Calculations on CuGa3P2Se2 (space group P-4m2, #115) (temperature: 600, carriers: holes, doping: 19) with r²SCAN's bands with HSE06's correction to the gap (without spin-orbit coupling) yield a calculated electronic band gap of the bands employed of 1.57 eV.

Calculations on CuZn2AlS4 (space group I-42m, #121) (temperature: 300, carriers: electrons, doping: 19) with r²SCAN's bands with HSE06's correction to the gap (without spin-orbit coupling) yield a calculated electronic band gap of the bands employed of 3.02 eV.

Calculations on AgAlO2 (space group P63/mmc) (temperature: 300, carriers: electrons, doping: 19) with r2SCAN yield a calculated electronic band gap of the bands employed of 1.90 eV.